Computed values

Q³ α-cristobalite SiO<sub>2</sub>(101) surface (4.9 SiOH nm⁻²), band of the symmetric C-H stretch of CH3 bonded to Si (3 modes per cell) at the reacting site before the step O-SiMe3* + AlMe3 → O-AlMe2* + SiMe4 (earlier: SiMe3(NMe2) binds at O-H and loses NMe2 as HNMe2), 1.6 nm² surface cell
functional: r2SCAN+rVV10
bond length averaged over the stretching bonds: 1.095 Å
Cartesian spring constant between the bonded atoms along the internuclear axis: 30.0 eV/Å²